{"compound": "cubic boron nitride", "system": "O_N–Hᵢ complex, charge 0, C3v symmetry, local vibrational mode: the 2nd highest of 2, a bend or wag of H across its bond to B, 2-fold degenerate", "method": "DFT-r2SCAN", "fraction of the mode's kinetic energy localized on the defect's H atom": 0.94}
{"compound": "theta-tantalum(III) nitride", "space_group": "P6̄m2, no. 187", "system": "tungsten–vacancy pair moving on the tantalum sublattice, path: the lowest for long-range travel along one line", "method": "DFT-PBEsol", "remark": "a rival form or path lies close; not checked against measurements", "diffusion barrier at -1.5% volume change under isotropic (hydrostatic) strain [eV]": 3.949, "diffusion barrier at +1.5% volume change under isotropic (hydrostatic) strain [eV]": 3.740, "migration energy at -2% biaxial strain in the (001) plane [eV]": 3.985, "migration energy at +2% biaxial strain in the (001) plane [eV]": 3.595, "E_m under [100] uniaxial stress at -1% strain (most favourable orientation) [eV]": 3.761, "E_m under [100] uniaxial stress at +1% strain (most favourable orientation) [eV]": 3.747}
{"compound": "Si₂N₂O in the amorphous state", "system": "reaction Si-O + CH3OH → Si-OCH3 + H-O of one molecule with one Si-O bond, TS, one typical site with d(Si–O) = 1.64 Å and ∠Si–O–Si = 114° before reaction, attacked Si bound to 1 O + 3 N, leaving O to 2 Si", "method": "r2SCAN+rVV10", "remark": "a learned potential made the glass; the attacked bond doesn't fully break; a higher saddle may lie on the way", "net charge on the attacked Si by Bader partitioning [e]": 3.11, "Bader charge q(O) of the leaving atom [e]": -1.54, "Bader effective charge of the O atom originating from the molecule [e]": -1.33, "Bader effective charge of the H atom that undergoes transfer [e]": 0.66}
{"compound": "H loss from adsorbed CoH(PF₃)₄ to give Co(PF₃)₄* and H* on the Co/Si termination of CoSi(100) after preadsorption of 5.1 P atoms nm⁻²", "system": "surface cell area 1.56 nm²", "method": "rev-vdW-DF2", "remark": "this method missed its lab check on clean surfaces' barriers", "activation barrier relative to the adsorbed reactant [eV]": 0.95, "E_a,app (from the gas-phase reactant) [eV]": 0.39}